Computed values

two-quintuple-layer α-In2Se3 slab with stacking sequence AcBbA-BcCaB and both tetrahedral sides adjoining the van der Waals gap, sites labeled bottom to top, uppercase for anions, external vertical field D/ε0, upward taken as positive, frozen geometry, potential in the vacuum above minus that below, external linear potential removed
functional: rev-vdW-DF2
remark: not checked against measurements
potential step ΔV under a vertical field of 2 V/nm: 3458.6 mV

gas-phase dissociative ionization e⁻ + InMeCl → InMe + Cl⁺ + 2 e⁻
functional: CCSD(T)//ωB97X-D3(BJ)
remark: not checked against measurements
thermodynamic threshold energy at 0 K: 15.58 eV

Σ11 (113)[1-10] symmetric tilt grain boundary in fcc Cu, pulled perpendicular to the grain boundary at fixed cross-section and 0 K, 22-site bicrystal cell, 2.5 Å across at minimum, grains 12 Å thick, energy cutoff of 450 eV
functional: DFT-r2SCAN
remark: not checked against measurements; usually a few % past an instability
ideal tensile strength (ITS, max. normal stress): 22.3 GPa

CCN(ads) → C2(ads) + N(ads) on NiSi(111) with mixed Ni/Si termination
functional: optB88-vdW//rev-vdW-DF2
remark: the same calculation in rev-vdW-DF2 missed its lab check
forward activation barrier from the adsorbed reactant: 1.59 eV

wurtzite AlN with B on 2.08% of the cation sites, stress-free, one quasi-random Al47BN48 cell
functional: DFT (LDA)
remark: not checked against measurements
lattice parameter a: 3.078 Å
c: 4.927 Å

second intermediate in the aqueous cleavage of the Si-N bond of Si(NH2)3-N(SiH3)2 (a cluster model of silicon nitride) by acetic acid, 3 further explicit waters, etchant at 1 mol/L, associative path; at this point: adduct
functional: ωB97M-V/SMD//B3LYP-D4
WBI of the Si–N bond to the leaving group: 0.67
net atomic charge of the silicon centre from intrinsic atomic orbitals: 1.73 e
leaving N atom charge (IAO): -1.34 e
new-bond Si–O Wiberg index: 0.77

the gas-phase reaction CaCl2 → CaCl + Cl
functional: r2SCAN-D4//PBE0-D3(BJ)
remark: not checked against measurements
bond strength as the dissociation enthalpy at T = 298 K: 487.6 kJ/mol

free pair of neutral beryllium and rubidium atoms, energies in the center-of-mass system, collision at zero impact parameter, lowest state found
functional: scalar-relativistic CCSD(T)
remark: not checked against measurements
minimum interatomic separation R_min in a collision at 1 eV: 2.484 Å
minimum interatomic separation R_min in a collision at 3 eV: 1.975 Å
minimum interatomic separation R_min in a collision at 10 eV: 1.441 Å
minimum interatomic separation R_min in a collision at 30 eV: 1.107 Å
minimum interatomic separation R_min in a collision at 100 eV: 0.787 Å
minimum interatomic separation R_min in a collision at 300 eV: 0.539 Å

amorphous HfO2 with 6.7 OH/nm², reaction C3H7O* + H* → iPrOH at a full inhibitor layer of isopropanol (bound by iPrOH + OH* → C3H7O* + H2O; 5.0 per nm²), surface cell area 1.19 nm²
functional: transition-state theory on HSE06-D3(BJ)//r2SCAN+rVV10
remark: r2SCAN+rVV10 missed its lab check on layers' densities and losses; one patch of a glass that a learned potential made; the loss may only thin the layer
log10 of the net rate per site in s⁻¹ at 150 °C, ignoring competing reactions: 5.5
log10 of the net rate per site in s⁻¹ at 250 °C, ignoring competing reactions: 7.8
log10 of the net rate per site in s⁻¹ at 350 °C, ignoring competing reactions: 9.1
log10 of the net rate per site in s⁻¹ at 450 °C, ignoring competing reactions: 9.7

Al adlayer on the Rh(211) surface, supercell area of 1.07 nm²
functional: r2SCAN+rVV10//rev-vdW-DF2
remark: not checked against measurements; the slab's lower magnetic state isn't used
adlayer formation energy per adsorbate at 16.9/nm², with bulk Al as the reference state: -1.24 eV

amorphous InGaZnO_x (In/Ga/Zn molar ratio 2/1/2), In atom (bonded to 6 O; 3.20 Å from the defect) at an O vacancy holding one H (charge +1; as H on metal; the missing O was bonded to 2 Ga and 1 Zn; nearest metals Ga at 1.8 Å, Zn at 2.1 Å, Ga at 2.3 Å, Zn at 2.9 Å and In at 3.2 Å)
functional: LAK on r2SCAN geometries
remark: such values missed their lab check, which had only other elements; a learned potential made the glass
quadrupole coupling constant C_Q of ¹¹⁵In: -265 MHz

W in place of one Rh atom 3.3 Å below the Si-terminated MnP-type RhSi(011) surface, axes b < a < c
functional: r2SCAN+rVV10 on rescaled rev-vdW-DF2 geometries
remark: the same calculation in rev-vdW-DF2 missed its lab check on pure metals
W_Rh defect formation energy with chemical potentials from solid W and solid Rh: 2.61 eV

non-crystalline InGaZnO4 formed by cooling at 270 kelvin per picosecond, In atom (neighbours O at 2.07, 2.08, 2.09, 2.16 and 2.57 Å; nearest metal Zn at 3.03 Å; 3.21 Å from the defect) at interstitial H (charge +1; as a hydroxyl; nearest metals Ga at 2.3 Å, Ga at 2.5 Å, In at 3.2 Å, Ga at 3.4 Å and In at 3.5 Å)
functional: LAK ΔSCF on r2SCAN geometries
remark: not checked against measurements; a learned potential made the glass; includes a lasting rearrangement of the glass; without the cell's charged background, about 0.2 eV higher per unit of positive charge
In 3d XPS binding energy shift vs. the mean over In atoms in the defect-free film: 0.75 eV

OH* → H* + O* on O-precovered Mo(110) (10.7 O atoms/nm²), supercell area of 1.12 nm²
functional: harmonic transition-state theory on rev-vdW-DF2
remark: this method missed its lab check on clean surfaces' barriers; the layer has a lower arrangement that the search missed
log10 of the forward rate constant in s⁻¹ at 200 °C: 1.9
log10 of the forward rate constant in s⁻¹ at 300 °C: 3.8
log10 of the forward rate constant in s⁻¹ at 400 °C: 5.2

pristine Ru(0001) compared to β-Si3N4(0001) bearing OH (6.0 nm⁻²) and NH (6.0 nm⁻²), initial uptake of tricarbonyl(trimethylenemethane)ruthenium after the inhibitor acetylacetone (enol) (100 Pa; a layer with a one-molecule gap in each cell wherever it stays), precursor partial pressure 10 Pa
functional: transition-state theory on rev-vdW-DF2//r2SCAN+rVV10 (no better than guessing on published processes)
remark: this method missed its lab check on sticking probabilities; first steps on ideal surfaces, not a film's selectivity; the slab has a lower form; this approach missed its lab check on selectivity; uptake on Ru(0001) is rough; uptake on hydroxylated Si3N4 may be too low
log10(rate on Ru(0001) / rate on hydroxylated Si3N4) at 150 °C: 13.9

vitreous Si2N2O, reaction Si-O + NH3 → Si-NH2 + H-O of one molecule with one Si-O bond, single typical site: bond length 1.64 Å, Si under attack with 1 O and 3 N neighbors, departing O with 2 Si neighbors and a bond angle of 114°
functional: r2SCAN on r2SCAN+rVV10 geometries
remark: the same calculation in r2SCAN+rVV10 missed its lab check on reaction energies; a learned potential made the glass; other bonds change too; the attacked bond doesn't fully break
net reaction energy E_rxn (reference: molecule in vacuum and empty glass matrix, negative values favorable): 1.78 eV

cyclo-CH(CH2CH3)CH2CH2CH2CH2 adsorption structure on Ni(111)
functional: RPBE//rev-vdW-DF2
remark: the same calculation in rev-vdW-DF2 missed its lab check
adsorbate binding energy (negative = attractive): 0.43 eV
formation energy relative to CH4(g) and H2(g): 6.10 eV

the gas-phase reaction ZrCl3(OiPr) → ZrHCl3 + Me2CO
functional: transition-state theory on ωB97M-V//PBE0-D3(BJ)
remark: not checked against measurements; the saddle lies below the separated products; a structure keeps a stray imaginary mode
common logarithm of the unimolecular rate coefficient in the high-pressure limit (s⁻¹), 200 °C: -9.8
common logarithm of the unimolecular rate coefficient in the high-pressure limit (s⁻¹), 300 °C: -4.9
common logarithm of the unimolecular rate coefficient in the high-pressure limit (s⁻¹), 400 °C: -1.4

Co at the Σ7 (321)[-111] symmetric tilt grain boundary in bcc W, substituting for W 0.6 Å from the boundary plane, one solute atom per 0.94 nm²
functional: DFT-r2SCAN
remark: this method missed its lab check
E_seg vs. substitutional solute in bulk W (E_seg < 0: segregation favored): -1.01 eV

one extra Al atom in phosphosilicate glass whose P:Si atomic ratio is 1:8, energetically preferred site of each cell, arithmetic mean over cells
functional: r2SCAN+rVV10 on r2SCAN geometries
remark: not checked against measurements; the glass is a bond-switching model
(3+/+) thermodynamic transition level above the valence band edge: 0.82 eV

amorphous InGaZnO_x (In/Ga/Zn molar ratio 1/3/6), 84 O atoms, melt-quench model no. 2, without defects
functional: DFT-r2SCAN
remark: not checked against measurements; a learned potential made the glass
SD over atoms of the O 1s chemical shift (initial state): 0.35 eV
initial-state min(EB) − ⟨EB⟩ for O 1s: -0.87 eV
largest positive deviation of the initial-state O 1s core-electron binding energy (CEBE) from its mean over the atoms: 0.78 eV

fluorinated wurtzite ZnO(10-10) with 11.9 F/nm², reaction Zn(OiPr)* + F* → Zn vacancy + ZnF(OiPr)(g) at a top Zn atom (originally bonded to 4 F and 1 O), 1.34 nm² supercell
functional: RPBE//r2SCAN+rVV10
remark: not checked against measurements; the surface is metastable, as it has a lower form
desorption energy of the volatile etch product: 1.44 eV

monoclinic zirconium dioxide in P21/c, point defect V_Zr, net spin moment: 0 μB for charge 0, 1 μB for charge -1
functional: DFT-HSE06
remark: a lower electronic state was found; from an extrapolated curve; such values missed their lab check
Franck–Condon shift dFC in charge state -1, from the geometry of charge state 0: 4.19 eV

the aqueous cleavage of the Si-N bond of Si(NH2)2F-NHSiH3 (a cluster model of silicon nitride) by HF2⁻, 2 further explicit waters, etchant at 1 mol/L, associative path
functional: PBE0-D3(BJ)/SMD//B3LYP-D4
remark: this method missed its lab check; the change with temperature is unreliable; probably overstates the barrier, as another protonated group would leave first; ωB97M-V's Si-N barriers are far below those from measured etch rates
log10 of the pseudo-first-order Eyring rate constant per bond in s⁻¹ at 80 °C and 1 mol/L etchant: 3.4

SiH2OC(CF3)(CHC(CF3)(O))(ads) on Ir(211)
functional: rev-vdW-DF2
remark: a pose with a barely broken bond is lower; some starts fell apart, so it may be short-lived
minimum adsorbate–surface O–Ir distance: 2.05 Å
minimum adsorbate–surface C–Ir distance: 2.15 Å
minimum adsorbate–surface Si–Ir distance: 2.38 Å
max. O-C bond length (adsorbate): 1.36 Å
longest C–C bond in the adsorbed species: 1.53 Å
O–Si bond distance in the adsorbate: 1.70 Å

platinum (Pt) in Fm-3m, intrinsic stacking fault (ISF) on (111), ε⊥ = −3% (tension positive), energies as enthalpies at the resulting constant normal stress
functional: DFT-r2SCAN
remark: not checked against measurements
fault energy per unit area: 436 mJ/m²

gas-phase electron–TiF3(OH) collision process yielding the TiF2(OH)⁺ fragment ion, a neutral F atom and 2 free electrons
functional: ωB97M-V//ωB97X-D3(BJ)
remark: not checked against measurements
thermodynamic threshold energy at 0 K: 14.31 eV

LiSr2Ge3 in Fddd, r2SCAN structure, axes a < b < c
functional: r2SCAN + SOC + Boltzmann transport with a constant relaxation time
remark: the same calculation in r2SCAN missed its lab check on Hall coefficients for a constant mean free path; its Fermi surface is small, so slight doping could change this greatly; so anisotropic that a polycrystal's value can lie far from the mean
low-field ordinary Hall constant at 295 K for a field applied along the a direction (positive if hole-like): 117 ×10⁻¹⁰ m³/C
295 K ordinary Hall coeff. (low field, B along b, − for electrons, + for holes): 89.3 ×10⁻¹⁰ m³/C
low-field ordinary Hall coefficient RH at 295 K for B ∥ c: -133 ×10⁻¹⁰ m³/C
orientationally averaged weak-field ordinary Hall coefficient at 295 K: 24.2 ×10⁻¹⁰ m³/C

tantalum replacing one host atom in the outermost plane of the titanium (0001) surface
functional: BEEF-vdW on rescaled rev-vdW-DF2 geometries
remark: the same calculation in rev-vdW-DF2 missed its lab check on pure metals; magnetic, but relaxed without spin; reference state: magnetic, but relaxed without spin
energy of the impurity at this site relative to the same kind of site 4.5 Å deep (negative means more stable here): 0.15 eV

perovskite SrHfO3 with 1 Sr vacancy and 1 O vacancy in 8 formula units, lowest arrangement found, stress-free, space group Pm, pseudocubic axes a ≤ b ≤ c
functional: PBEsol on r2SCAN+rVV10 geometries
remark: not checked against measurements
mean Born effective charge Z*aa of Sr: 2.47 e
average Born dynamical charge of Sr along b: 2.46 e
mean Z*cc(Sr): 2.48 e
mean Born effective charge Z*aa of Hf: 5.66 e
average Born dynamical charge of Hf along b: 5.72 e
mean Z*cc(Hf): 5.18 e

amorphous InGaZnO_x (In/Ga/Zn molar ratio 3/1/2), O atom (bonded to 2 In and 2 Zn; 3.52 Å from the defect) at interstitial H (charge -1; as H on metal; nearest metals In at 1.8 Å, In at 2.0 Å, In at 2.8 Å, In at 3.0 Å and In at 3.4 Å)
functional: DFT-r2SCAN
remark: such values missed their lab check; a learned potential made the glass; usually not the lowest form at this charge; includes a lasting rearrangement of the glass
nuclear quadrupole coupling constant C_Q of ¹⁷O: -1.62 MHz
asymmetry ηQ of the quadrupole coupling tensor: 0.65

HBr-adsorbed MgO(100) (surface density 11.4 HBr nm⁻², no preadsorbed species), 1.41 nm² supercell
functional: r2SCAN+rVV10
remark: a rebuilt layer, which a real surface needn't reach
HOMO level of the slab's upper half relative to vacuum: -7.25 eV
conduction band edge of the slab's upper half on the absolute (vacuum) scale: -2.90 eV